Computed values

Within PET-OMat-S (machine-learned potential), cubic Pt2CoFe (F-43m) is found to have an average volume per atom of 14.1 Å^3/atom.
Within rev-vdW-DF2, trigonal Ge2As2Te5 (P-3m1) (-2.4% biaxial strain in the (0001) plane) is found to have a theoretical band-gap energy of 0.15 eV.
Within r2SCAN, cubic Ni2CoFe (F-43m) is found to have a net magnetic moment μ of 1.53 μB per atom.
Within TPSS, monoclinic W5Mo3N8 (C2/m) (+2.4% uniaxial strain along [001]) is found to have an average volume per atom of 10.2 Å^3/atom.
Within PBEsol, tetragonal Cu2AuTi (P4/mmm) (-2% biaxial strain in the (001) plane) is found to have a net magnetic moment μ of 0.14 μB per atom.
Within PBEsol, Al2ZnO4 spinel (Fd-3m) (+2.4% biaxial strain in the (001) plane) is found to have a strain energy of 8.841 meV/atom and a direction-averaged in-plane stress σip (positive for tension) of 6.242 GPa.
A two-dimensional (2D) nanosheet of Ga2SeS (+2% uniaxial strain along a shortest lattice vector) was studied in PBE (remark: doubtful), where its conduction band minimum below the vacuum level equals 4.02 eV.
Within LDA, a two-dimensional (2D) nanosheet of WCu2S2Se2 (+1.6% biaxial strain in its plane) is found to have a harmonic mean of the directional hole effective masses of 0.514 m₀.